Simulation summary

When the band of the symmetric Ru-Al stretch of Al bonded to C, O and three Ru (mixed with the skeletal bend at Al bonded to C, O and three Ru; motion of the slab's own bonds; one mode per cell) at the reacting site after the step AlMe2(OiPr) → AlMe(OiPr)* + Me* on uncovered (0001) face of ruthenium (cell covering 1.0 square nanometres) is calculated with r²SCAN+rVV10 (remark: not checked against measurements; the product may have lower forms), the IR band intensity per simulation cell (electric field along the surface normal) is 5.7 km/mol.

When the gas-phase electron-impact dissociative ionization e + OsOCl4 → OsCl4⁺ + O + 2e is calculated with CCSD(T)//ωB97X-D3(BJ) (remark: not checked against measurements; some of this molecule's thresholds have a large triples correction), the thermochemical threshold at 0 K is 13.85 eV.

When an O atom (bonded to 1 In and 2 Ga; 3.86 Å from the defect) at an O vacancy with one H 3.2 Å away (charge -1; as H on metal; the missing O was bonded to 1 In and 2 Ga; the metals nearest to the vacant site are In at 1.7 Å, Ga at 1.7 Å, Ga at 2.2 Å, Ga at 2.6 Å and Ga at 3.5 Å) in a-In-Ga-O (cation ratio In:Ga = 1:1) is calculated with HSE06 on r²SCAN geometries (remark: such values missed their lab check; a learned potential made the glass; metals trap two of the electrons, and in HSE06 such forms are almost never as stable as charge +1; includes a lasting rearrangement of the glass), the ¹⁷O QCC (C_Q) is 3.26 MHz.

We ran rev-vdW-DF2//r²SCAN+rVV10 on trisilylamine adsorbed on Ge(100)-(2×1), with one Cl on each dimer atom (molecular adsorbate, areal density 0.78 nm⁻²) (remark: not checked against measurements; at best metastable, as a reacted form is lower in r2SCAN+rVV10) and found that its E_slab+ads − E_slab − E_ads,free is -0.32 eV.

When the reaction Mo(N(CH3)2)4* → Mo(N(CH3)2)3* + N(CH3)2* on Mo(321) precovered with 5.4 CH3 per nm² (1.67 nm² of surface per periodic cell) is calculated with harmonic transition-state theory on RPBE//rev-vdW-DF2 (remark: the layer rearranges into a higher form than its reference, and a lower one may exist; the search may have missed a lower arrangement of the layer; may be too fast, as any rise to the separated fragments isn't counted; the reactant is unbound in this method, so this means little), the log10 of the forward rate constant in s⁻¹ at 200 °C is 11.9, the log10 of the forward rate constant in s⁻¹ at 300 °C is 12.1 and the log10 of the forward rate constant in s⁻¹ at 400 °C is 12.2.

When a Si dangling bond (backed by three Si, a centre of the Pb family) with added O near the interface of SiO2 on (001) silicon (model 3) (located in Si, interface 1 at a distance of 0.9 Å) is calculated with HSE06 hybrid DFT (remark: one site in one model; the passivant also bonds to other atoms; its rebonding leaves an atom further out short of a bond), the total spin magnetic moment (q = -1) is 0.00 μ_B, the nearest-neighbour distance of the O atom (O–Si), q = -1 is 1.641 angstrom and the IAO atomic charge of O for the defect in charge state -1 is -0.89 e.

We ran r²SCAN+rVV10 on an unsupported 6-cation-layer ZrO2 (-111) slab cleaved from the monoclinic P21/c phase (with 2 H2O taken up on each face, doped with 1 Ti for Zr per 44 Å² cell, dopants in the outermost cation layer) (remark: this method missed its lab check) and found that its Ti segregation energy relative to the film centre (negative if favourable) is -0.189 eV per Ti.

When C on O's site with added H near the interface of amorphous HfO2 on amorphous InGa3Zn2O8 (1.9 Å into the amorphous InGa3Zn2O8 from interface 1) is calculated with TASK (remark: one site in one model; one charge is only metastable; the glass itself may hold the carrier; the same calculation in HSE06 missed its lab check), the defect level (+1/0) above EV of a-InGa3Zn2O8 is 2.72 eV.

When Be_Ga–F_i in wurtzite gallium nitride (P6_3mc, no. 186) (charge -1, spin 1/2, about Cs symmetry, nucleus: N with 4 Ga at 1.92 to 1.97 Å, 2.75 Å from the atom with the most spin, mean of 2 alike) is calculated with r²SCAN on HSE06 geometries, the quadrupolar coupling constant CQ for nitrogen-14 is -0.68 MHz and the site spin magnetisation (Voronoi-cell integration) is 0.018 electrons.

When an In atom (with a share of the trapped electrons; neighbours O at 2.09, 2.14 and 2.19 Å; nearest metal Ga at 3.04 Å; 4.76 Å from the defect) at an O vacancy holding one H (charge -1; as H on metal; the missing O was bonded to 1 In and 2 Zn; nearest metals Zn at 1.8 Å, Zn at 2.0 Å, In at 2.1 Å, In at 3.3 Å and Ga at 3.4 Å) in In-Ga-Zn oxide (amorphous, 3:1:2 metal atomic ratio) is calculated with HSE06 on r²SCAN geometries (remark: such values missed their lab check, which had only other elements; a learned potential made the glass; it may ionize in a larger cell; metals trap two of the electrons, and in HSE06 such forms are almost never as stable as charge +1), the ¹¹⁵In NMR quadrupolar coupling parameter C_Q is -293 MHz and the electric field gradient asymmetry parameter is 0.55.

We ran HSE06 on r²SCAN+rVV10 geometries on La/Ta co-doped tetragonal ZrO2 (P42/nmc) with 6.25% La and 6.25% Ta on the cation sites (coherent with the (001) plane of the polar phase at -2% biaxial strain, in its own most stable orientation, one SQS supercell (Zr28La2Ta2O64)) (remark: not checked against measurements) and found that its HOMO offset relative to the polar Pca2_1 film, with levels aligned at the anions is -0.12 eV and its conduction band minimum relative to that of the polar Pca21 film (aligned at the anions) is 0.08 eV.

We ran RPBE//rev-vdW-DF2 on the reaction Ru(dmbd)(CO)3* → Ru(dmbd)(CO)2* + CO* on Al-terminated RuAl(100) precovered with 1.2 dmbd per nm² (1.61 nm² cell, dmbd: 2,3-dimethylbutadiene) (remark: the barrier may be far too high, as the path may not begin at the reactant's lowest pose; the saddle has no imaginary mode on a rigid slab; any barrier to entering the layer is left out) and found that its transition-state level on the energy profile, with the gas-phase reactant as zero is 1.83 eV.

When an O atom (bonded to 4 In at 2.13 to 2.27 Å) in a-In-Ga-O (cation ratio In:Ga = 2:1) (pristine structure from quench run 3) is calculated with HSE06 on r²SCAN geometries (remark: such values missed their lab check; a learned potential made the glass; the sign means little, as η is near 1), the ¹⁷O QCC (C_Q) is 2.93 MHz.

When oxalic-acid-induced rupture of the Hf-O linkage in the Hf(OH)3-OHf(OH)3 cluster (a model of HfO2) in aqueous solution (1 M etchant, 3 more waters treated explicitly, bond from the metal to the incoming group forms first) is calculated with ωB97M-V/C-PCM//B3LYP-D4 (remark: this method missed its lab check; includes the metal's uptake of water; the metal may hold too few waters; forms with a further bridge, which can be much lower, were left out), the relative Gibbs energy of intermediate 1 (bond intact, new group other than H2O on the metal center, 25 °C, separated reactants = 0) is -189.4 kJ/mol, the free energy of the second transition state (formation of the Hf–O bond) relative to the isolated reactants at 25 °C is -156.7 kJ/mol, the Gibbs free energy change at 25 °C from the separated reactants to the second intermediate, with the bond intact and a new non-water ligand on the metal center is -219.9 kJ/mol, the ΔG‡ for Hf-O bond cleavage via TS3 measured from the separated reactants at 25 °C is -165.4 kJ/mol and the Gibbs energy ΔG of the post-reactive complex relative to the reactants at infinite separation (25 °C) is -207.0 kJ/mol.

We ran HSE06 hybrid DFT on Fe_Ga–Li_Ga in β-gallium oxide (charge +1, spin 3, on the Ga site with 4 O at a mean 1.84 Å and the Ga site with 6 O at a mean 2.00 Å, about C1 symmetry, nucleus: O with 2 Ga at 1.82 to 1.96 Å and 1 Fe at 1.97 Å, 1.97 Å from the atom with the most spin) and found that its smallest-magnitude principal value of the ¹⁷O hyperfine tensor is -9.02 MHz, its oxygen-17 hyperfine interaction tensor eigenvalue with the middle absolute value is -11.7 MHz, its ¹⁷O principal hyperfine coupling constant (largest in magnitude) is -16.4 MHz and its core-polarization contribution to the ¹⁷O isotropic hyperfine coupling constant is 3.17 MHz.

When S_P–V_In in zinc-blende indium phosphide (F-43m, no. 216) (charge 0, spin 1, about Cs symmetry, nucleus: P with 3 In at 2.55 to 2.56 Å, with the most spin, mean of 2 alike) is calculated with DD-PBE0 on HSE06 geometries (remark: the ground state is unsure), the site spin magnetisation (Voronoi-cell integration) is 0.706 electrons.

When C_O with added H near the a-SiO2/a-InGaZnO4 interface (in the amorphous InGaZnO4, 6.4 Å away from interface 2) is calculated with HISS (remark: one site in one model; a metastable level in HSE06; includes a wider rearrangement of the stack; an unsure charge correction; its depth differs with its charge; the same calculation in HSE06 missed its lab check), the defect level (+4/+3) above EV of a-InGaZnO4 is 1.84 eV.

When Sr_Hf–H_i in m-hafnium oxide (charge 0, spin 1/2, about C1 symmetry, nucleus: O with 1 O at 2.08 Å and 4 Hf at 2.18 to 2.44 Å, 2.08 Å from the atom with the most spin) is calculated with HSE06 hybrid DFT (remark: this charge is never the stable one), the integrated p spin density inside the atomic PAW sphere is 0.351 electrons.

We ran RPBE//rev-vdW-DF2 on Co2(CO)8(g) + SiH2I2(g) → Co2Si(s) + 8 CO(g) + 2 HI(g) (remark: this method missed its lab check, putting depositions too far uphill) and found that its electronic contribution to the reaction energy is 5.34 eV, its ΔrG at 200 °C, pi = 1 bar for every gas is -0.57 eV, its ΔrG at 300 °C, pi = 1 bar for every gas is -1.69 eV and its ΔrG at 400 °C, pi = 1 bar for every gas is -2.79 eV.

When Sc_Al in rhombohedral perovskite lanthanum aluminate (global-minimum configuration found for each charge state) is calculated with HSEsol (remark: rough, as the host's stress is far from linear; the supercell may bias an open shell's anisotropy; not checked against measurements), the lowest of the three principal elastic dipole components, charge +1, Fermi level pinned to the VBM (positive = lattice dilation) is 10.2 eV, the intermediate principal value of the elastic dipole tensor (positive = expansive) for charge state +1, Fermi level at the VBM is 20.1 eV and the highest principal component of the elastic dipole tensor, P_max (charge state +1, Fermi level at the valence band maximum, positive for expansion of the host) is 20.3 eV.

When Al_Si–P_Si in HfSiO4 (hafnium silicate) (I4_1/amd, no. 141) (charge +1, spin 1/2, about Cs symmetry, nucleus: Al with 4 O at 1.70 to 1.81 Å, part of the defect, 1.81 Å from the atom with the most spin) is calculated with r²SCAN on HSE06 geometries (remark: the sign means little, as η is near 1), the ²⁷Al nuclear quadrupole coupling constant (NQCC) is 11.7 MHz.

We ran r²SCAN on PBEsol geometries on amorphous W48N12O40 (melt-quenched) (remark: a learned potential made the glass) and found that its approximate fraction of the projected DOS at the Fermi energy on W atoms is 89 %, its approximate fraction of the projected DOS at the Fermi energy on N atoms is 2 % and its approximate fraction of the projected DOS at the Fermi energy on O atoms is 9 %.

We ran ωB97M(2) with measured sublimation enthalpies and rev-vdW-DF2's formation energy of the solid on the balanced reaction 5 TiCl4 + 13 SiH3N(CH3)2 → Ti5Si3 + 13 CH3NCH2 + 10 SiCl2 + 26 H2 (solid Ti5Si3, all other species gaseous) (remark: the same calculation in ωB97M-V missed its lab check) and found that its 298 K reaction enthalpy is 31.83 eV.

When the gas-phase formation of RuH4F and HF from RuH3F2 and H2 by protonolysis is calculated with ωB97X-D3(BJ), the newly formed Ru–H bond distance in product 1 is 1.55 angstrom, the Mayer's bond order for the new ruthenium-hydrogen bond in the first-listed product is 0.90, the Hirshfeld charge q(Ru) in the first product is 0.44 e, the newly formed H–F bond distance in product 2 is 0.93 angstrom and the H-F Mayer BO (bond formed, product 2) is 0.97.

We ran LAK on r²SCAN geometries on an O vacancy holding one H (charge 0; as H on metal; the missing O was bonded to 3 Ga; nearest metals Ga at 1.8 Å, Ga at 2.1 Å, Ga at 2.3 Å, Zn at 2.8 Å and Ga at 3.1 Å) in In-Ga-Zn oxide (amorphous, 1:4:1 metal atomic ratio) (remark: not checked against measurements; a learned potential made the glass; this form is never the stable one in HSE06) and found that its standard deviation of the complete electron paramagnetic resonance line shape from hyperfine coupling to indium, gallium and hydrogen nuclei is 179.4 mT, its standard deviation of the full EPR spectrum due to In, Ga and H hyperfine splittings excluding the largest-contributing nucleus is 15.8 mT and its spin delocalization (participation ratio, fraction of the ~170-atom cell) is 0.020.

When an O atom (of a hydroxyl; neighbours Ga at 1.91 Å (which has 4 O), Zn at 2.02 Å (4 O), In at 2.53 Å (5 O); H at 0.975 Å; 0.98 Å from the defect) at interstitial H (charge +1; as a hydroxyl; nearest metals Ga at 2.4 Å, Zn at 2.5 Å, Ga at 2.9 Å, In at 3.0 Å and In at 3.0 Å) in In-Ga-Zn oxide (amorphous, 1:3:2 metal atomic ratio) is calculated with r²SCAN with a full core hole (remark: such values missed their lab check; a learned potential made the glass), the O K-edge XAS onset shift vs. the same atom in the defect-free structure is 2.39 eV and the O K-edge XANES centroid shift (same atom, with defect minus without) is 0.79 eV.

When Mn_Al in α-alumina (R-3c, no. 167) (charge +1, spin 3/2, about C3 symmetry, nucleus: Al with 6 O at 1.84 to 2.02 Å, 3.57 Å from the atom with the most spin, mean of 3 alike) is calculated with HSE06 hybrid DFT (remark: the isotropic part lacks core polarization), the ²⁷Al Fermi contact coupling A_iso is 1.53 MHz and the b(²⁷Al) = (A∥ − A_iso)/2 is 0.56 MHz.

We ran LDA on r²SCAN+rVV10 geometries on a (001)-cut slab of alpha-PbO2-type TiO2 (Pbcn) with 6 cationic layers and vacuum on both sides (indices based on a 4.5 × 5.5 × 4.9 Å unit cell, 2×1 supercell, coverage of 5 H2O per 50 Å² on each side) (remark: not checked against measurements; these methods wrongly put other TiO2 phases below rutile) and found that its excess energy over bulk rutile (space group P42/mnm) and isolated H2O at 0 K is -286.2 meV per cation and its energy of the parent bulk crystal relative to bulk rutile (P42/mnm) is -28.2 meV per cation.

We ran HSE06-D3(BJ)//r²SCAN+rVV10 with a ωB97M-V cluster correction on the reaction O-GaEt2* + H2O2 → O-GaEt(OEt)* + H2O (oxidant's insertion; following O-H* + GaEt3 → O-GaEt2* + C2H6; the grafted Ga is bonded to one O and one OH of the surface) on hydroxylated α-cristobalite SiO2(101) (single silanols, 4.9 OH/nm²) (calculated in a cell of 1.63 square nanometers) (remark: not checked against measurements; a higher saddle may lie on the way; the saddle covers only a later part of the step) and found that its ETS − EIS (activation barrier from the start of the path) is 0.86 eV, its energy of the transition state with respect to the infinitely separated reactants is -3.63 eV and its effective activation barrier E_eff (maximum height of any state above any preceding state, desorption included) is 0.86 eV.

We ran HSE06-D3(BJ) on the band of the rock of NH2 bonded to Si (one mode per cell) at the reacting site after the step N-H* + SiMe3Cl → N-SiMe2Cl* + CH4 on NH2/NH-terminated β-Si3N4(0001) (6.0 NH2 nm⁻², 6.0 NH nm⁻²) (cell covering 1.5 square nanometres) (remark: not checked against measurements; the product may have lower forms) and found that its IR band intensity per simulation cell (electric field along the surface normal) is 11 km/mol.

We ran PBEsol on HSE06 geometries on Hf on Zr's site next to interstitial O in monoclinic ZrO2 (P21/c) (charge -1, spin 1/2, about C1 symmetry, nucleus: O with 3 Zr at 2.05 to 2.16 Å, 2.51 Å from the atom with the most spin) (remark: this charge is never the stable one) and found that its Fermi contact hyperfine coupling a_iso of ¹⁷O is -6.73 MHz, its ¹⁷O anisotropic hfi parameter (A∥ − a)/2 is -7.46 MHz and its site spin magnetisation (Voronoi-cell integration) is 0.046 electrons.

When an O atom (bonded to 2 Ga and 1 Zn; to 3 Ga and 1 Zn without the defect; 2.04 Å from the defect) at an O vacancy (charge +2; the missing O was bonded to 2 Ga and 1 Zn; nearest metals Zn at 1.7 Å, Ga at 2.2 Å, Ga at 2.6 Å, Ga at 3.1 Å and Zn at 3.1 Å) in a-Ga-Zn-O (cation ratio Ga:Zn = 2:1) is calculated with r2SCAN meta-GGA (remark: such values missed their lab check; a learned potential made the glass; includes a lasting rearrangement of the glass; the sign means little, as η is near 1), the ¹⁷O QCC (C_Q) is 3.80 MHz and the electric field gradient asymmetry parameter is 0.98.